{"formula": "Ga4PAs2Sb", "sg": "R3m", "xc": "r2SCAN+D4", "ΔH_f [eV/atom]": -0.36}
{"formula": "AlCd4", "sg": "Immm", "xc": "r2SCAN", "ΔH_f [eV/atom]": 0.09}
{"formula": "C2TaTi", "sg": "P4mm", "xc": "r2SCAN", "ΔH_f [eV/atom]": -0.95}
{"formula": "Ti3MoAl4", "sg": "C2", "xc": "LDA", "remark": "doubtful: it includes the strain energy of another functional's geometry", "ΔH_f [eV/atom]": -0.29}
{"formula": "Be3HgS3Te", "sg": "R3m", "xc": "SevenNet-l3i5 (machine-learned potential)", "ΔH_f [eV/atom]": -0.71}
{"formula": "Hg2MgSe2Te", "sg": "Immm", "xc": "r2SCAN+rVV10", "ΔH_f [eV/atom]": -0.45}
{"formula": "V3CN2", "sg": "Immm", "xc": "PET-OMat-S (machine-learned potential)", "ΔH_f [eV/atom]": -0.86}
{"formula": "AsBaInO6Sr", "sg": "F-43m", "xc": "MACE-MPA-0 (machine-learned potential)", "ΔH_f [eV/atom]": -2.17}
{"formula": "HfTiPtS6", "sg": "P3m1", "xc": "BEEF-vdW", "ΔH_f [eV/atom]": -1.11}
{"formula": "HfSeTe", "sg": "C2/m", "xc": "r2SCAN+rVV10+SOC", "remark": "doubtful: it includes the strain energy of another functional's geometry", "ΔH_f [eV/atom]": -1.25}
{"formula": "Bi2GaIn2P", "sg": "P3m1", "xc": "HSE06", "remark": "doubtful: it includes the strain energy of another functional's geometry", "ΔH_f [eV/atom]": -0.08}
{"formula": "Br4LiRu", "sg": "I-4", "xc": "r2SCAN", "ΔH_f [eV/atom]": -0.68}
{"formula": "In2La3Si", "sg": "P-3m1", "xc": "r2SCAN+SOC", "ΔH_f [eV/atom]": -0.61}
{"formula": "BaCuInZn", "sg": "R3m", "xc": "r2SCAN", "ΔH_f [eV/atom]": -0.24}
{"formula": "Ga4TeSeS2", "sg": "R3m", "xc": "vdW-DF-cx", "remark": "doubtful: it includes the strain energy of another functional's geometry", "ΔH_f [eV/atom]": -0.52}
{"formula": "AlNi2", "sg": "Cmc21", "xc": "MACE-MPA-0 (machine-learned potential)", "ΔH_f [eV/atom]": -0.35}
{"formula": "NbMoSeTe3", "sg": "P3m1", "xc": "rVV10", "ΔH_f [eV/atom]": -0.38}
{"formula": "Mg2Ta2Ti", "sg": "I4/mmm", "xc": "HSE06", "ΔH_f [eV/atom]": 0.16}
{"formula": "MoTaTiW", "sg": "P4mm", "xc": "PET-OMat-S (machine-learned potential)", "ΔH_f [eV/atom]": -0.05}
{"formula": "AsBr5IInNa2", "sg": "P1", "xc": "r2SCAN", "ΔH_f [eV/atom]": -1.09}
{"formula": "Heusler Fe2SnTi", "xc": "HSE06", "ΔH_f [eV/atom]": 0.15}
{"formula": "BaCaMo2N2", "sg": "P-4m2", "xc": "PBEsol", "ΔH_f [eV/atom]": -0.30}
{"formula": "double perovskite barium indium tantalate", "xc": "rev-vdW-DF2", "remark": "doubtful: it includes the strain energy of another functional's geometry", "ΔH_f [eV/atom]": -2.93}
{"formula": "AsCa4ClS2", "sg": "I4/mmm", "xc": "r2SCAN", "ΔH_f [eV/atom]": -2.20}